With DFT (r2SCAN), we obtain for the Ba-Sr-Pt compound BaSrPt (space group Pnma, orthorhombic) (no spin) a volume of 38 Å³ per atom.
Calculations on the Y-Al compound Y<sub>3</sub>Al (space group Pm-3m, cubic) (wavelength: 633, thickness: 10) with DFT-PBEsol yield a chroma C* of 14, a share of sunlight that a flat surface absorbs of 39 %, a transmittance of daylight through a film 10 nm thick of 30 %, a width of the hyperbolic range of photon energy of 0.00 eV, a contrast of the reflectance between polarisations at 633 nm of 0 points and a mean absorption of a small sphere in water from 400 to 700 nm of 21.1 μm² per μm³.